r²SCAN predicts that CoRhCaP2 (space group I-4m2, tetragonal) (+1.5% shear strain between [110] and [001]) has an average nearest-neighbor distance of 2.452 Å, a shortest Rh–X distance (X in the first shell) of 2.313 Å and a maximum first-shell bond length around rhodium of 2.321 Å. AM05 gives V2Nb2Ta2AsP5 (space group Cm, monoclinic) a theoretical band gap of 0.0 eV.